DFT results

Task: estimate the DFT-LDA result for a sheet of Ga2Se2Te.
Answer: average nearest-neighbour interatomic distance 2.563 angstrom, thickness between the outermost atoms 6.443 angstrom, cell length a 3.719 angstrom and mean bond length between the Ga site and its 6 nearest neighbours 2.702 angstrom

Q: What does EAM (force field) give for Pt4Pd (space group R-3m) (+1.6% biaxial strain in the (0001) plane)?
A: The strain energy is 7.745 meV per atom and the ⟨σ∥⟩ (tension positive) is 4.949 GPa.

Q: What does GW (G₀W₀@PBE) give for zinc-blende GaN (space group F-43m)?
A: The calculated lowest direct bandgap is 2.313 eV.
Experiment gives it a band gap of 3.3 eV (zincblende, direct).

Task: estimate the revTPSS result for SnSi2O6 (space group C2) (-2.4% biaxial strain parallel to (001), zero out-of-plane strain).
Answer: average electron effective mass 0.55 m₀